Crystal	Case	Theory	Remark	log10(reaction probability per collision from the gas) at 300 °C, site blocking by the layer ignored
MoO2I2* dissociation to MoO2I* + I* on H/Mo(321) with 10.8 H atoms/nm²	surface cell area 1.11 nm²	harmonic transition-state theory on RPBE//rev-vdW-DF2	the layer rearranges into a higher form than its reference, and a lower one may exist; may be too fast, as any rise to the separated fragments isn't counted	0.0